Computed values

At the r²SCAN level, a Ga atom (neighbours O at 1.83, 1.87, 1.89 and 1.90 Å; nearest metal Zn at 2.94 Å; 4.63 Å from the defect) at an O vacancy (charge +1; the missing O was bonded to 1 In, 1 Ga and 2 Zn; nearest metals Ga at 1.8 Å, In at 2.1 Å, Zn at 2.3 Å, Zn at 2.5 Å and In at 3.6 Å) in a-InGaZnO4 model prepared by cooling at 270 K/ps (remark: a learned potential made the glass; this form is never the stable one in HSE06) shows a net s spin on the atom (in its PAW sphere) of 0.003 electrons, a net p spin on the atom (in its PAW sphere) of 0.004 electrons and a net d spin on the atom (in its PAW sphere) of 0.001 electrons.